Calculated properties

- KIBr$_2$ (space group R$\bar{3}$m), Se on the Br site, on 1 of 14 sublattice sites: DFT-LDA (remark: doubtful: it includes the strain energy of another functional's geometry) energy of substitution 2.06 eV
- Hf$_2$VMo$_3$Si$_3$ (space group Amm2): BEEF-vdW ΔE$_f$ -0.52 eV atom⁻¹
- YPd$_4$Ga$_8$ (space group C2/m), neutral Ga vacancy (14-fold site), 26 atoms/cell: DFT (r2SCAN) average nearest-neighbor outward relaxation at the defect site -0.054 angstrom, largest host-atom relaxation distance 0.331 angstrom
- C15 NbCo2 (space group Fd-3m): DFT (r2SCAN) index of refraction at 589 nm 2.751, index of refraction at 193 nm 1.077
- FrMnSb (space group P4/nmm), Si on the Sb site, on 1 of 8 sublattice sites: GAM (remark: doubtful: it includes the strain energy of another functional's geometry) energy of substitution 1.60 eV
- TiCoP (010) surface (space group Pnma), 5.3 Å thin film: HSEsol calculated band-gap energy 0.00 eV
- Ti4TaRu (space group C2/m): optB88-vdW (remark: doubtful: it includes the strain energy of another functional's geometry) ΔE$_f$ -0.27 eV atom⁻¹
- In$_3$N$_2$P (space group P1), neutral In self-interstitial, 24 atoms/cell: DFT (r2SCAN) largest host-atom relaxation distance 0.264 angstrom